Calculated properties

According to optB88-vdW//rev-vdW-DF2, the reaction Al(C2H5)3* → Al(C2H5)2* + C2H5* on Al-terminated θ-CuAl2(001) precovered with 1.1 iPr-amd per nm² (1.83 nm² cell, iPr-amd: N,N'-diisopropylacetamidinate) (remark: the same calculation in rev-vdW-DF2 missed its lab check on clean surfaces' barriers; no saddle was found on the path; the clean surface's cell may differ in width) has a ΔE<sub>max</sub> of the proposed path (covered − clean surface, gas-phase reference) of -0.21 eV.
According to rev-vdW-DF2, the reaction Si2Cl6* → 2 SiCl3* on Si-terminated Mo3Si(110) precovered with 3.0 N(CH3)2 per nm² (1.35 nm² cell) (remark: this method missed its lab check on clean surfaces' barriers; the layer rearranges into a higher form than its reference, and a lower one may exist; no saddle was found on the path; it binds differently on the clean surface; the clean surface's value is doubtful) has a ΔE<sub>max</sub> of the proposed path (covered − clean surface, gas-phase reference) of 1.21 eV.